r²SCAN+rVV10 with HSE06 band edges run on Pd(111)/Li3As(0001) Schottky contact (remark: this method failed a lab check: a barrier's change between two metals on one substrate) finished: n-type barrier height = 0.19 eV, p-type barrier height = 0.89 eV
r²SCAN+rVV10 run on PtSb(10-10) deposited on PdSi(011) finished: ideal work of separation = 1.88 J m-2, closest atomic contact across the interface = 2.35 Å, ΔΦ (film relative to the substrate) = -0.17 eV
r²SCAN+rVV10 run on Co2MnSi(110) deposited on K2Se(110) finished: closest atomic contact across the interface = 2.48 Å, potential step due to the interface dipole = 2.34 eV
r²SCAN+rVV10 with HSE06 band edges run on Au(001)/La-terminated La2SiO5(010) (X1 oxyorthosilicate type) interface finished: n-type barrier height = 3.23 eV